Computed values

According to r²SCAN, tungsten trisulfide (P6/mmm) has a mean density of states in a window of roughly ±0.4 eV centred on EF of 0.463 states/eV per atom.